First-principles data

GGA-PBEsol run on Hf2TaSi2 in P4/mbm, (310) face finished: workfunction = 4.20 eV